Computed values

4H-silicon carbide, Al_Si–Cl_C complex, 4H polytype, charge +1, spin 1/2, on the hexagonal site of C and the hexagonal site of Si, about Cs symmetry, nucleus: C with 4 Si at 1.86 to 1.90 Å, 4.37 Å from the atom with the most spin, mean of 2 alike | r2SCAN on HSE06 geometries (remark: in a test radical the isotropic part was over 25% off the all-electron value) | isotropic ¹³C hyperfine coupling constant: 23.3 MHz | anisotropic ¹³C HFC A_aniso (A∥ = A_iso + 2A_aniso): 1.09 MHz
diamond (carbon), point defect Na_C, charge -2, spin 1/2, about C3v symmetry, nucleus: C with 3 C at 1.47 Å and 1 Na at 1.86 Å, with the most spin | DD-PBE0 on HSE06 geometries | isotropic ¹³C hyperfine coupling constant: 80.5 MHz | anisotropic ¹³C HFC A_aniso (A∥ = A_iso + 2A_aniso): 72.1 MHz | integrated spin magnetization in the atom's Voronoi volume: 0.568 electrons